According to RPBE//rev-vdW-DF2, the reaction CH2CH(CH)O* → CH2CH(C)O* + H* on Mo(111) (remark: not checked against measurements) has a reaction energy (each species adsorbed separately) of -0.61 eV.
According to r2SCAN+rVV10, the reaction [S]* + Hf(NMe2)4 → NMe2* + [S]Hf(NMe2)3* (Hf(NMe2)4 = tetrakis(dimethylamido)hafnium) at a full inhibitor layer of benzenethiol (bound by PhSH → C6H5* + S* + ½ H2; 1.9 per nm²) on bare Ru(0001) (1.57 nm² cell) (remark: not checked against measurements) has a reaction energy (from the separated reactants to the adsorbed products) of 0.69 eV and a reaction energy (from the separated reactants to the separated products) of 4.10 eV.